Task: estimate the PBEsol result for Al diffusion along the coincidence interface of Cu(111) with N-terminated wurtzite AlN(000-1) (periodic interface cell with 13:9 surface cells, 13.9° between the lattices, AlN strain -2.2% × -2.2%) (remark: the same calculation in r2SCAN missed its lab check; an idealized interface; the cell's two interfaces act on each other across the thin layer).
Answer: migration energy of the substitutional aluminum–copper vacancy complex along [1̄01] 1.34 eV, migration energy of the substitutional aluminum–copper vacancy complex along [12̄1] 1.34 eV, aluminum interstitial or interstitialcy migration barrier in the [1̄01] direction 0.79 eV and aluminum interstitial or interstitialcy migration barrier in the [12̄1] direction 0.79 eV